{"formula": "orthorhombic BaMg2O7Ti2", "sg": "Imm2", "case": "(110) surface plane, terminated by half a layer of Ba over O, from the bulk band edges", "xc": "r2SCAN", "IP [eV]": 4.51}
{"formula": "Sm2SCl4", "sg": "C2/c", "case": "(311) surface, ending in 2 Cl over SCl, from the bulk band edges", "xc": "r2SCAN", "remark": "4f levels left out", "IP [eV]": 7.48}
{"formula": "cubic ordered Hg0.25Cd0.75Te", "sg": "P-43m", "case": "(100) surface plane, terminated by Hg (out of HgCd) over 2 Te, from the bulk band edges", "xc": "HSE06", "IP [eV]": 5.43}
{"formula": "trigonal Ag2BaP2Sr", "sg": "P-3m1", "case": "(0001) surface plane, terminated by half a layer of Sr over AgP, from the bulk band edges", "xc": "r²SCAN+rVV10", "remark": "The ionisation energy lies outside the usual range, so it may be wrong", "IP [eV]": 1.47}
{"formula": "monoclinic NiO3Si", "sg": "C2/c", "case": "(110) surface plane, terminated by O over Ni and O, from the bulk band edges", "xc": "HSE06", "IP [eV]": 8.36}
{"formula": "Mg3Ga2S6", "sg": "R3", "case": "(10-11) surface, ending in half a plane of Ga over S, from the bulk band edges", "xc": "HSE06", "IP [eV]": 7.25}
{"formula": "cubic N12P6SeZn4", "sg": "I-43m", "case": "(211) surface plane, terminated by half a layer of N over N, from the bulk band edges", "xc": "r2SCAN", "IP [eV]": 6.99}
{"formula": "cubic K2PtBr6", "sg": "Fm-3m", "case": "(331) surface, ending in 2 Br (out of KBr3) over KBr (out of KBr3) and Pt, from the bulk band edges", "xc": "r²SCAN+rVV10", "IP [eV]": 6.78}
{"formula": "alpha-quartz-type AsGaO4", "case": "(01-12) surface plane, terminated by O over O, from the bulk band edges", "xc": "HSE06", "IP [eV]": 9.60}
{"formula": "orthorhombic MgN2Sr2", "sg": "Ibam", "case": "(101) surface plane, terminated by Sr over N, from the bulk band edges", "xc": "HSE06", "IP [eV]": 2.62}
{"formula": "cubic Ag3O4P", "sg": "P-43n", "case": "(211) surface plane, terminated by 2 O over Ag, from the bulk band edges", "xc": "HSE06", "IP [eV]": 7.24}
{"formula": "cubic As2Pt", "sg": "Pa-3", "case": "(110) surface plane, terminated by As over Pt2As2, from the bulk band edges", "xc": "r2SCAN", "IP [eV]": 5.08}
{"formula": "orthorhombic Ge2MgSr3", "sg": "Ibam", "case": "(121) surface plane, terminated by Sr over Sr and SrMg, from the bulk band edges", "xc": "HSE06", "IP [eV]": 2.46}
{"formula": "orthorhombic LaO3Y", "sg": "Ibca", "case": "(101) surface plane, terminated by YO2 over La2O2, from the bulk band edges", "xc": "r2SCAN", "IP [eV]": 4.63}
{"formula": "monoclinic InVO4", "sg": "C2/m", "case": "(110) surface, ending in O over O and In, from the bulk band edges", "xc": "r2SCAN", "IP [eV]": 7.07}
{"formula": "tetragonal HgK2O2", "sg": "I4/mmm", "case": "(101) surface plane, terminated by K over O, from the bulk band edges", "xc": "HSE06", "IP [eV]": 4.13}